First-principles data

an N vacancy near the Si2N2O-on-Si(001) interface after H addition to the defect (Si side of interface 1, d = 0.2 Å) was studied in DFT-HSE06 (remark: one site in one model), where its net spin moment (charge state +1) equals 1 μB, its length of the H atom's shortest bond, to Si (charge state +1) equals 1.569 Å, its intrinsic atomic orbital (IAO) charge of the H atom (charge state +1) equals -0.18 e and its largest Hirshfeld spin of one atom, on Si (charge state +1) equals 0.48 μB.
Within r2SCAN with semicore states, a Zn atom (bonded to 4 O at 1.92 to 2.05 Å) in amorphous Ga-Zn oxide (Ga:Zn = 1:2) (defect-free, quenched sample 3) (remark: such values missed their lab check; a learned potential made the glass) is found to have a quadrupole coupling C_Q of ⁶⁷Zn of 25.3 MHz.